According to LC-ωPBE, Sr<sub>2</sub>SnS<sub>3</sub>Se (space group Ama2) has a calculated largest E<sub>g</sub> near the Fermi energy of 8.445 eV and a calculated ε(lowest unoccupied) − ε(highest occupied) of 8.445 eV.
At the PBEsol level, the (11-20) facet of BaYPt<sub>2</sub>P<sub>2</sub> (space group P-3m1) (4.1 Å thick layer) shows a surface energy γ of 1.17 J m-2.
At the r2SCAN-L level, Nb2Ru3 (space group I4/mmm) shows a near-Fermi-level density of states (DOS, window half-width ≈ 0.4 eV) of 0.732 states/eV per atom.
At the HSE06 level, a neutral Hg-on-Cd antisite (site 3 of 5) in Cd5Hg2ZnS8 (space group P1) (32-atom cell) shows an average outward movement of the atoms coordinating the defect site of 0.014 Å and a displacement d<sub>max</sub> of the most displaced host atom of 0.024 Å.
According to r²SCAN, Pd<sub>4</sub>Cu<sub>3</sub>Sn<sub>2</sub> (space group C2/m) has a near-Fermi-level density of states (DOS, window half-width ≈ 0.2 eV) of 0.278 states/eV per atom.
At the LDA level, iodine on the tellurium site (next to 3 Ga) in a sheet of In<sub>2</sub>Ga<sub>4</sub>Te<sub>3</sub>S<sub>3</sub> (1/9 substitution) (remark: doubtful) shows an E<sub>vac</sub> − E<sub>F</sub> of 4.41 eV.
At the PET-OMat-S (machine-learned potential) level, Ru<sub>3</sub>Al<sub>5</sub> (space group P4/mmm) shows a volume per atom of 13.9 Å³/atom.
According to HSE06, germanium on the cadmium site in orthorhombic Cd<sub>2</sub>SnO<sub>4</sub> (25% Ge doping) has an a of 5.815 Å, a length of lattice vector b of 9.748 Å, a lattice parameter c of 3.217 Å, an average distance from the dopant site to its 6 nearest neighbors of 2.470 Å and a per-atom volume change ΔV/V<sub>0</sub> of 2.617 %.
At the r2SCAN+SOC level, calcium on the yttrium site in YP<sub>5</sub> (space group P2<sub>1</sub>/m) (1/6 substitution) shows a calculated largest E<sub>g</sub> near the Fermi energy of 0.249 eV and a calculated ε(lowest unoccupied) − ε(highest occupied) of 0.000 eV.
At the AM05 level, a neutral Ba vacancy in Ba2PdSe (space group R-3m) (28-atom cell, from the pure elements) (remark: doubtful: it includes the strain energy of another functional's geometry) shows a formation enthalpy of 4.72 eV.
At the r²SCAN level, rubidium on the cesium site in Cs<sub>2</sub>MgSnTe<sub>4</sub> (space group I-42m) (1/8 substitution) shows an a of 9.246 Å, a lattice parameter c of 7.477 Å, an average distance from the dopant site to its 10 nearest neighbors of 3.876 Å and a per-atom volume change ΔV/V<sub>0</sub> of -0.980 %.
According to r2SCAN+rVV10, a neutral missing strontium atom (site 1 of 2) in Sr<sub>2</sub>NiGe (space group R3m) (cell size N<sub>atoms</sub> = 28) has a near-Fermi-level density of states (DOS, window half-width ≈ 0.4 eV) of 0.835 states/eV per atom.
According to r2SCAN-L, MnP-type PdSi has a near-Fermi-level density of states (DOS, window half-width ≈ 0.4 eV) of 0.283 states/eV per atom.
At the LDA level, Ge substituting for Ti in Sn2TiO4 (space group P42/mbc) (1 in 4) (remark: doubtful: it includes the strain energy of another functional's geometry) shows an energy of substitution of 4.42 eV.
According to PBEsol, VW (space group Cmmm) has a near-Fermi-level density of states (DOS, window half-width ≈ 0.2 eV) of 0.894 states/eV per atom and a mean Fermi speed of 5.034 10⁵ m/s.
According to r²SCAN, a neutral S-on-Te antisite (site 3 of 4) in Sn3Ge4S3Te4 (space group Cm) (42-atom cell) has an average outward movement of the atoms coordinating the defect site of -0.095 Å and a displacement d<sub>max</sub> of the most displaced host atom of 0.239 Å.
According to PBEsol, the (111) facet of L12 VCo<sub>3</sub> (8.0 Å thick layer) (remark: doubtful) has an E<sub>vac</sub> − E<sub>F</sub> of 5.18 eV.
According to mBEEF, Ca<sub>3</sub>Pd<sub>2</sub>Ag (space group P4/mmm) has a near-Fermi-level density of states (DOS, window half-width ≈ 0.4 eV) of 0.382 states/eV per atom.
At the r2SCAN+SOC level, ordered Ba<sub>0.5</sub>Ca<sub>0.5</sub>NiSi (space group P4mm) shows a near-Fermi-level density of states (DOS, window half-width ≈ 0.4 eV) of 0.667 states/eV per atom.
At the PBEsol level, SrCaMgAsSb (space group Cmc2<sub>1</sub>) shows a polycrystalline transverse sound velocity of 2.473 km s⁻¹ and a Debye temperature from elastic constants of 266.9 K.
According to PBEsol+D3(BJ), the neutral zinc self-interstitial in ordered Cd<sub>0.125</sub>Zn<sub>0.875</sub>Se<sub>0.125</sub>Te<sub>0.875</sub> (space group Pm) (pure-element reservoirs, 32-atom supercell) (remark: doubtful: it includes the strain energy of another functional's geometry) has a formation enthalpy of 1.97 eV.
At the HSE06 level, Mg<sub>3</sub>La<sub>3</sub>Au<sub>2</sub>In (space group P-62m) (remark: doubtful: it includes the strain energy of another functional's geometry) shows a ΔE<sub>f</sub> of -0.59 eV per atom.
At the PBEsol level, a neutral missing gold atom (site 2 of 4) in AuAgIn (space group P3m1) (cell size N<sub>atoms</sub> = 48) (remark: doubtful) shows a near-Fermi-level density of states (DOS, window half-width ≈ 0.4 eV) of 0.292 states/eV per atom.
According to r²SCAN, a neutral Ca vacancy (site 1 of 2) in Ca4YSe5 (space group I4/mmm) (30-atom cell) has an average outward movement of the atoms coordinating the defect site of 0.085 Å and a displacement d<sub>max</sub> of the most displaced host atom of 0.193 Å.
According to r2SCAN+D3(BJ), an atomically thin sheet of TaW<sub>4</sub>S<sub>8</sub>Se<sub>2</sub> (space group Cm) (2-layer stack) has a near-Fermi-level density of states (DOS, window half-width ≈ 0.2 eV) of 0.232 states/eV per atom.
At the r²SCAN level, gallium on the cadmium site in Mg<sub>2</sub>Ag<sub>3</sub>Cd<sub>3</sub> (space group P-6m2) (1/9 substitution) shows a near-Fermi-level density of states (DOS, window half-width ≈ 0.4 eV) of 0.266 states/eV per atom.
According to r²SCAN, the (10-10) facet of Nb<sub>2</sub>CoNi<sub>3</sub> (space group P6<sub>3</sub>/mmc) (12.3 Å thick layer) (remark: doubtful) has a surface energy γ of 2.47 J m-2.
At the HSE06 level, Al5SiAs2Sb4 (space group Cm) (far pair) shows a calculated largest E<sub>g</sub> near the Fermi energy of 0.303 eV and a calculated ε(lowest unoccupied) − ε(highest occupied) of 0.000 eV.
According to r2SCAN+rVV10, Hf substituting for V in corundum-type V2O3 (space group R-3c) (1 in 16) has an energy of substitution of -2.30 eV.
According to PET-OMat-S (machine-learned potential), Ba<sub>4</sub>Cu<sub>4</sub>Co<sub>2</sub>O<sub>4</sub>SeS<sub>3</sub> (space group Amm2) (remark: doubtful: it relaxed to a cell whose proportions differ from the given one's by over 8%) has a Voigt–Reuss–Hill shear modulus of 37.64 GPa, a Young's modulus E in the Hill approximation of 96.59 GPa, a highest Γ-point phonon frequency of the simulation cell of 551.4 1/cm, a formation energy referenced to the I4/mmm phases of Ba<sub>2</sub>Cu<sub>2</sub>CoO<sub>2</sub>S<sub>2</sub> and Ba<sub>2</sub>Cu<sub>2</sub>CoO<sub>2</sub>Se<sub>2</sub> of -0.322 meV per atom, a Hill-averaged Poisson ratio of 0.283 and a v<sub>L</sub> (polycrystal) of 4.579 km s⁻¹.
At the r²SCAN level, selenium on the oxygen site in rutile VO<sub>2</sub> (25% Se doping) shows a near-Fermi-level density of states (DOS, window half-width ≈ 0.4 eV) of 0.423 states/eV per atom, a spin polarization near E<sub>F</sub> of 80.98 %, a M<sub>tot</sub> per cell of 2.016 μB and a largest atomic spin magnetic moment of 1.101 μB.
According to r²SCAN, the (110) facet of Sc<sub>5</sub>As<sub>4</sub>Se (space group I4/m) (6.0 Å thick layer) has an E<sub>vac</sub> − E<sub>F</sub> of 3.79 eV.